Within r²SCAN on HSE06 geometries, a C–C defect pair (C_N–C_N) in β-N4Si3 in P63/m, No. 176 (charge -1, spin 1/2, on the N site with 3 Si at a mean 1.73 Å and the N site with 3 Si at a mean 1.73 Å, about C3h symmetry, nucleus: N with 3 Si at 1.74 Å, 3.0 Å from the atom with the most spin, mean of 2 alike) (remark: this charge is never the stable one; in a test radical the isotropic part was over 25% off the all-electron value) is found to have an isotropic hyperfine parameter A_iso of ¹⁴N of 4.15 MHz and a dipolar hyperfine coupling T of ¹⁴N (A∥ = A_iso + 2T) of 1.53 MHz.
Within PBEsol on HSE06 geometries, a vacancy–B defect pair (v_Al–B_Al) in wurtzite AlN in P63mc, No. 186 (charge 0, spin 3/2, about C1 symmetry, nucleus: N with 3 Al at 1.85 Å, 3.42 Å from the atom with the most spin) is found to have an isotropic hyperfine parameter A_iso of ¹⁴N of 7.30 MHz, a dipolar hyperfine coupling T of ¹⁴N (A∥ = A_iso + 2T) of 7.20 MHz, a ¹⁴N nuclear quadrupole coupling constant of 3.02 MHz and a ∫(ρ↑ − ρ↓) dV over the atom's Voronoi cell of 0.488 electrons.
Interstitial Ni in wurtzite GaN in P63mc (charge +1, spin 1/2, about Cs symmetry, nucleus: N with 1 Ni at 1.92 Å and 4 Ga at 1.93 to 2.10 Å, 1.92 Å from the atom with the most spin) was studied in PBEsol on HSE06 geometries, where its isotropic hyperfine parameter A_iso of ¹⁴N equals 3.03 MHz, its dipolar hyperfine coupling T of ¹⁴N (A∥ = A_iso + 2T) equals 4.88 MHz, its ¹⁴N nuclear quadrupole coupling constant equals -0.71 MHz and its ∫(ρ↑ − ρ↓) dV over the atom's Voronoi cell equals 0.100 electrons.
Within PBEsol on HSE06 geometries, a vacancy–C defect pair (v_N–C_N) in orthorhombic N2OSi2 in Cmc21, No. 36 (charge -1, spin 1/2, about C1 symmetry, nucleus: N with 3 Si at 1.70 to 1.75 Å, 1.75 Å from the atom with the most spin) is found to have an isotropic hyperfine parameter A_iso of ¹⁴N of 24.6 MHz, a dipolar hyperfine coupling T of ¹⁴N (A∥ = A_iso + 2T) of 2.23 MHz, a ¹⁴N nuclear quadrupole coupling constant of -2.10 MHz and a ∫(ρ↑ − ρ↓) dV over the atom's Voronoi cell of 0.051 electrons.